At the r²SCAN level, ordered Cs₀.₇₅Li₀.₂₅Sn in Pmmn (nonmagnetic calculation) shows a calculated Eg (direct) of 1.25 eV.
According to HSE, cristobalite-type BAsO₄ has a calculated Eg (direct) of 7.42 eV, a ρ_calc of 3.56 g cm⁻³ and an E_compound − E_competing phases of -78 meV per atom. As measured, BAsO4 (I-4) has a density of 3.64 g/cm³ (tetragonal, 298 K).